Crystal & Symmetry & System & Method & Result \\
\hline
NiCu₂Al & F4̄3m & - & r²SCAN & near-Fermi-level density of states (DOS, window half-width ≈ 0.2 eV) 0.385 states/eV per atom; Fermi velocity averaged over the Fermi surface 8.384 10⁵ m/s; Voigt–Reuss–Hill shear modulus 45.28 GPa; Hill-averaged Young's modulus 124.7 GPa; elastic tensor component C11 175.6 GPa; elastic tensor component C12 164.8 GPa \\
FeCo₂ & P3̄m1 & (0001) surface, d_slab = 6.2 Å & GGA-PBE & near-Fermi-level density of states (DOS, window half-width ≈ 0.2 eV) 1.105 states/eV per atom; degree of spin polarisation around EF -68.93 %; maximum atom-resolved spin moment 2.513 μ_B \\
FePt & R-3m & (11-20) surface, 8.1 Å film & WC & near-Fermi-level density of states (DOS, window half-width ≈ 0.2 eV) 0.883 states/eV per atom; degree of spin polarisation around EF -59.33 %; maximum atom-resolved spin moment 3.168 μ_B \\
RuCu & R3̄m & (101̄0) surface, d_slab = 4.5 Å & GGA-PBEsol & near-Fermi-level density of states (DOS, window half-width ≈ 0.2 eV) 1.585 states/eV per atom \\